Simulation summary

At the r2SCAN ΔSCF level, an O atom (of a hydroxyl; neighbours Zn at 2.12 Å (which has 4 O), In at 2.29 Å (5 O), In at 2.60 Å (6 O); H at 0.986 Å; 0.99 Å from the defect) at interstitial H (charge +1; as a hydroxyl; nearest metals Zn at 2.6 Å, Zn at 2.6 Å, In at 2.8 Å, In at 2.9 Å and Ga at 3.2 Å) in amorphous InGaZnO4 of low density (5.24 g/cm³) (remark: a learned potential made the glass; without the cell's charged background, about 0.2 eV higher per unit of positive charge) shows an O 1s chemical shift in binding energy, referenced to the average of all O sites in the defect-free film of 0.50 eV.
At the r2SCAN ΔSCF on r2SCAN+rVV10 geometries level, an O atom (in OH; bonded to H, and to 2 Mo of the surface) of reacted MeSO3H (split into CH3OS (on Mo), O (on Mo) and OH (on Mo)) on uncovered (110) face of molybdenum (coverage 0.89 per nm²) (remark: not checked against measurements; other products may be lower) shows a core-level O 1s binding-energy shift (relative to O bonded to H and S in gaseous MeSO3H, after adding the adsorbate-free surface's work function) of -4.33 eV, an initial-state part of the O 1s shift (relative to O bonded to H and S in gaseous MeSO3H, after adding the adsorbate-free surface's work function) of -0.52 eV and a final-state (screening) part of the O 1s shift (relative to O bonded to H and S in gaseous MeSO3H, after adding the adsorbate-free surface's work function) of -3.81 eV.